Co4PdPt2Ru (space group P2/m) by PBEsol → volume per atom 12.7 Å³/atom
tetragonal MoO2, P = 5 GPa, relaxed from Pnnm by PET-OMat-S (machine-learned potential) → enthalpy referenced to the rutile-type (P4₂/mnm) polymorph 0.000 meV per atom
O8Si3Ti (space group C2/m) by GLLB-SC → conduction-band effective mass 2.75 mₑ
KLiMn3Se6 (space group C2), under an applied pressure of 12 GPa by PBEsol (remark: doubtful) → maximum site-projected spin moment 2.055 Bohr magnetons
HgPbSSe (space group P3m1) by PBEsol → mass density 6.938 g cm⁻³, mean nearest-neighbor separation 2.666 Å, lattice constant a 4.200 Å, unit cell dimension c 8.129 Å, average nearest-neighbor distance at the 4-coordinate Pb site 2.929 Å
Ge2NiPd (space group Pmn2_1), +4.5% strain along [001], no Poisson relaxation by PBEsol → calculated band gap 0.00 eV
InScGaAlS6 (space group R3) by SCAN → calculated band gap 2.07 eV
IrCu3Al8 (space group C222), +2% biaxial strain in the (001) plane by r²SCAN → volume per atom 15.1 Å³/atom